First-principles data

Within r²SCAN+rVV10, CuSrKI4 (space group P21/m) is found to have a hull distance of 28 meV atom⁻¹, a cohesive energy (E_coh) of 3.18 eV atom⁻¹, a D_calc of 4.48 g/cm^3 and a heat of formation with spin-orbit effects included of -1.336 eV atom⁻¹.